{"compound": "La2CuAuGa4", "space_group": "No. 38", "method": "r2SCAN+rVV10", "magnetization M [μB/atom]": 0.00}
{"compound": "Mn2O3", "space_group": "Iba2", "method": "r2SCAN+U", "enthalpy of formation [eV per atom]": -1.93, "lab value": "Mn2O3 (phase not stated): formation enthalpy = -971.6 kJ/mol (298 K)"}